Simulation summary

With r2SCAN with HSE06 band edges, we obtain for a nitrogen vacancy in YAl7N8 in Cm (on the 2a site, fractional coordinates 0.7, 0, 0.01) (remark: further charges may be stable) a full width at half maximum of the emission band at 300 K for electron capture at charge +2 of 0.62 eV. With HSE06 hybrid DFT, we obtain for a random alloy of HgTe0.114S0.886 in F-43m a computed energy gap of 0.27 eV. With r2SCAN+rVV10 with HSE06 band edges, we obtain for interstitial hydrogen in HgZn3Se4 in Pmn21 a (1+/1-) defect level above the top of the valence band of 1.46 eV and a (1+/1-) defect level below the bottom of the conduction band of 0.23 eV. With r2SCAN meta-GGA, we obtain for La3ONSe2(001) in C2/m (top layer Se, then La) an offset of occupied surface levels above the VB edge of 0.11 eV and a mean of the two principal surface stresses (tension positive) of -0.5 N/m. With DD-RSH-CAM, we obtain for N vacancy in GaAlN2 in Pmc21 (site 2b at 0.5 0.34 0.87) (remark: further charges may be stable) a (3+/2+) defect level above the top of the valence band of 1.13 eV, a (3+/2+) defect level below the bottom of the conduction band of 3.89 eV, a (2+/1+) defect level above the top of the valence band of 1.16 eV, a (2+/1+) defect level below the bottom of the conduction band of 3.87 eV, a (1+/0) defect level above the top of the valence band of 4.29 eV and a (1+/0) defect level below the bottom of the conduction band of 0.73 eV. With r2SCAN+rVV10 with HSE06 band edges, we obtain for substitutional silver on the cadmium site in CdTe (optimal growth conditions for forming the defect) a formation energy (E_F = E_g/2) of 0.28 eV. Calculations on ScIr3B4(0001) in P63/m (top layer B, then ScIr3B3 and, on the other side, top layer ScIr3B3, then B) with r2SCAN meta-GGA yield a surface energy averaged over both terminations of 2.50 J m⁻² and an average of the principal surface stresses (mean of both faces, tension positive) of 3.0 N/m. With r2SCAN meta-GGA, we obtain for a fluorine–aluminum defect pair (F_{N}–Al_{Ga}) in GaN a complex binding energy (Al_{Ga}^× + F_{N}^•• -> (Al_{Ga}–F_{N})^••, energy cost of separating the pair) of 0.01 eV and a complex binding energy (Al_{Ga}^× + F_{N}^× -> (Al_{Ga}–F_{N})^×, energy cost of separating the pair) of 0.24 eV. Calculations on Si on Hf's site next to a vacancy of Zr in HfZrO4 in Pc (an ordered alloy) with r2SCAN meta-GGA (remark: the host may rearrange around Si_Hf–v_Zr(-1); Si_Hf–v_Zr can rearrange into a lower defect; the host may rearrange around v_Zr(-1); v_Zr can rearrange into a lower defect) yield a complex binding energy (Si_{Hf}^× + V_{Zr}′ -> (Si_{Hf}–V_{Zr})′, energy cost of separating the pair) of 0.96 eV. With r2SCAN meta-GGA, we obtain for SrRh2O4(010) in Pmmn (top layer half a plane of Sr, then 2 O) a mean of the two principal surface stresses (tension positive) of 0.0 N/m. Calculations on Ca on Hf's site next to Ca on Hf's site in monoclinic HfO2 in P21/c with PBE0 (remark: the host may rearrange around Ca_Hf–Ca_Hf(0); the host may rearrange around Ca_Hf–Ca_Hf(-1)) yield a (0/1-) defect level above the top of the valence band of 1.17 eV. Calculations on interstitial Zr in ZrTiO4 in P2/c with r2SCAN with HSE06 band edges (remark: further charges may be stable) yield a (4+/2+) defect level above the top of the valence band of 3.15 eV, a (4+/2+) defect level below the bottom of the conduction band of 1.59 eV, a (2+/1+) defect level above the top of the valence band of 3.54 eV, a (2+/1+) defect level below the bottom of the conduction band of 1.20 eV, a (1+/0) defect level above the top of the valence band of 3.92 eV and a (1+/0) defect level below the bottom of the conduction band of 0.83 eV.